Computed values

According to r²SCAN+rVV10 with HSE06 band edges, the monoclinic As2Se3 (010)/orthorhombic PbZrO3 (100) heterointerface has a valence band offset E_v(As2Se3) − E_v(PbZrO3) of 0.740 eV and a conduction band offset E_c(As2Se3) − E_c(PbZrO3) of -0.829 eV.